First-principles data

formula	symmetry	system	method	result	observed
ThRu2Si2	I4/mmm	-	r2SCAN	D_calc 9.44 g/cm³; cohesion energy 6.57 eV/atom; Fermi-level density of states 0.45 per eV per atom	-
MgGa(HAsO4)(AsO4)·2H2O	P21	-	r2SCAN+rVV10	D_calc 3.44 g/cm³; decomposition energy (negative if stable) 17 meV per atom; cohesion energy 4.26 eV/atom	-
wulfenite (PbMoO4)	I41/a	-	r2SCAN+rVV10	D_calc 6.92 g/cm³; decomposition energy (negative if stable) -95 meV per atom; cohesion energy 5.42 eV/atom	density = 6.92 g/cm³ (293 K)
CV₃	P6₃22	-	r2SCAN	D_calc 5.86 g/cm³; decomposition energy (negative if stable) 111 meV per atom; cohesion energy 5.73 eV/atom; Fermi-level density of states 0.76 per eV per atom	-
Au₄Dy₃Zn₂	Amm2	-	r2SCAN+rVV10	D_calc 12.81 g/cm³; decomposition energy (negative if stable) 11 meV per atom; Fermi-level density of states 0.56 per eV per atom	-
In₃Se₄	R3̄m	-	r2SCAN+rVV10	D_calc 6.20 g/cm³; decomposition energy (negative if stable) 12 meV per atom; cohesion energy 3.32 eV/atom; Fermi-level density of states 0.14 per eV per atom	-
MoN₄Sc₃	P2/c	-	r2SCAN	D_calc 5.46 g/cm³; decomposition energy (negative if stable) -7 meV per atom; cohesion energy 6.39 eV/atom	-
AsNiZr₂	P2₁/m	-	r2SCAN	D_calc 7.43 g/cm³; decomposition energy (negative if stable) -17 meV per atom; cohesion energy 5.65 eV/atom; Fermi-level density of states 0.62 per eV per atom	-
Ca₃Si₄Sr₅	Pm	-	r2SCAN	D_calc 2.99 g/cm³; decomposition energy (negative if stable) 4 meV per atom; cohesion energy 3.35 eV/atom	-
AgNbO₃ (silver niobate)	C2/m	-	r2SCAN	D_calc 5.80 g/cm³; decomposition energy (negative if stable) -19 meV per atom; cohesion energy 5.66 eV/atom	AgNbO3 (perovskite type): density = 6.782 g/cm³ (X-ray cell volume)
Cd₂CeIr	Cmcm	-	r2SCAN	D_calc 10.60 g/cm³; decomposition energy (negative if stable) 25 meV per atom; cohesion energy 3.79 eV/atom; Fermi-level density of states 1.05 per eV per atom	-
CuS₂Sc₄	R3̄m	-	r2SCAN	D_calc 3.78 g/cm³; decomposition energy (negative if stable) 113 meV per atom; cohesion energy 4.89 eV/atom; Fermi-level density of states 0.69 per eV per atom	-
Cr₂B (dichromium boride)	Fddd	-	r2SCAN	D_calc 6.74 g/cm³; decomposition energy (negative if stable) 58 meV per atom; cohesion energy 4.61 eV/atom; Fermi-level density of states 0.45 per eV per atom	density = 6.53 g/cm³ (orthorhombic, calculated from the unit cell)
NiO₂Pt	R3̄m	-	r2SCAN	D_calc 11.15 g/cm³; decomposition energy (negative if stable) -86 meV per atom; cohesion energy 4.93 eV/atom; Fermi-level density of states 0.41 per eV per atom	-
IO₄PPb₂	P2₁/c	-	r2SCAN	D_calc 6.52 g/cm³; decomposition energy (negative if stable) -16 meV per atom; cohesion energy 4.55 eV/atom	-
In₃Li₃Ni₂	R3m	-	r2SCAN	D_calc 6.48 g/cm³; decomposition energy (negative if stable) 27 meV per atom; Fermi-level density of states 0.40 per eV per atom	-
HfVGa	I4/mmm	-	PBEsol	D_calc 10.14 g/cm³; Fermi-level density of states 0.84 per eV per atom	-
BCoNi	Fmmm	-	r2SCAN+rVV10	D_calc 8.34 g/cm³; decomposition energy (negative if stable) 19 meV per atom; cohesion energy 5.63 eV/atom; Fermi-level density of states 0.54 per eV per atom	-
F₂Mn₃O₄Si	Pnma	-	r2SCAN+U	D_calc 4.05 g/cm³; decomposition energy (negative if stable) -18 meV per atom	-
Hf₂Ni₂Pd	P4/mbm	-	r2SCAN	D_calc 12.44 g/cm³; decomposition energy (negative if stable) 10 meV per atom; cohesion energy 5.82 eV/atom; Fermi-level density of states 0.61 per eV per atom	-
chalcopyrite silver gallium selenide	-	spin polarisation off	r2SCAN+rVV10	D_calc 5.69 g/cm³; cohesion energy 3.42 eV/atom	AgGaSe2 (I-42d): cohesive energy = 3.651 eV per atom (mass spectrometry); AgGaSe2 (chalcopyrite, I-42d): density = 5.84 g/cm³ (X-ray)
As₂BaRh₃	C2/m	-	r2SCAN	D_calc 8.29 g/cm³; decomposition energy (negative if stable) 35 meV per atom; cohesion energy 4.75 eV/atom; Fermi-level density of states 0.57 per eV per atom	-
hexagonal Laves phase Cr₂Ta	-	-	LDA	D_calc 12.02 g/cm³; decomposition energy (negative if stable) 13 meV per atom; Fermi-level density of states 0.86 per eV per atom	density = 11.2 g/cm³ (C14)
TcZr₂	Cmcm	-	r2SCAN	D_calc 7.91 g/cm³; decomposition energy (negative if stable) -7 meV per atom; cohesion energy 6.19 eV/atom; Fermi-level density of states 0.67 per eV per atom	-
beta-Al2TiO5	Cmcm	-	r2SCAN	D_calc 3.72 g/cm³; decomposition energy (negative if stable) 23 meV per atom; cohesion energy 6.55 eV/atom	density = 3.67 g/cm³ (orthorhombic, 298 K)
HfN₂Ti	C2/m	-	r2SCAN	D_calc 9.89 g/cm³; decomposition energy (negative if stable) 33 meV per atom; cohesion energy 7.05 eV/atom; Fermi-level density of states 0.39 per eV per atom	-
1H-AlCaSi	P6̄m2	-	r2SCAN	D_calc 2.36 g/cm³; decomposition energy (negative if stable) -3 meV per atom; cohesion energy 3.89 eV/atom; Fermi-level density of states 0.32 per eV per atom	-
CaB4	P4/mbm	-	r2SCAN+rVV10	D_calc 2.66 g/cm³; decomposition energy (negative if stable) -26 meV per atom; cohesion energy 5.96 eV/atom; Fermi-level density of states 0.13 per eV per atom	-
Co₁₆FeGe₇O₃₂	Cm	-	HSE06	D_calc 5.81 g/cm³; decomposition energy (negative if stable) 13 meV per atom	-
cubic SrSnO3	Pm-3m	-	r2SCAN+rVV10	D_calc 6.35 g/cm³; decomposition energy (negative if stable) 37 meV per atom; cohesion energy 5.29 eV/atom	SrSnO3 (perovskite, Pnma): density = 6.434 g/cm³ (from unit-cell volume)
AlMgO₄Sc	P2₁/m	-	r2SCAN+rVV10	D_calc 3.54 g/cm³; decomposition energy (negative if stable) 36 meV per atom; cohesion energy 6.47 eV/atom	-
Y3ScO	Pm-3m	-	r2SCAN	D_calc 4.64 g/cm³; decomposition energy (negative if stable) 97 meV per atom; cohesion energy 5.04 eV/atom; Fermi-level density of states 0.87 per eV per atom	-